compound  theory  remark  result
gas-phase reaction Si(OH)(OtBu)3 + HF → SiF(OH)(OtBu)2 + tBuOH  ωB97M-V//PBE0-D3(BJ)  not checked against measurements  reaction enthalpy at 298 K -32.7 kJ/mol; Gibbs energy of reaction at 298 K and 1 bar -49 kJ/mol; Gibbs energy of reaction at 500 K and 1 bar -61 kJ/mol; Gibbs energy of reaction at 700 K and 1 bar -73 kJ/mol
gas-phase reaction ZnEt2 + H2O → ZnEt(OH) + C2H6  PBE0-D3(BJ)  not checked against measurements  reaction enthalpy at 298 K -72.8 kJ/mol; reaction entropy at 298 K and 1 bar 7 J/(mol K)
the gas-phase ligand exchange SiH3N(CH3)2 + BCl3 → SiH2ClN(CH3)2 + BHCl2  r²SCAN-D4//ωB97X-D3(BJ)  not checked against measurements  reaction enthalpy at 298 K -38.2 kJ/mol
the gas-phase reaction SiI3N(C(CH3)(NCH(CH3)2))(CH(CH3)2) → SiI3N(C(CH3)(NCH(CH3)2))(CHCH3) + CH3  ωB97M-V//PBE0-D3(BJ)  not checked against measurements  reaction enthalpy at 298 K 327.5 kJ/mol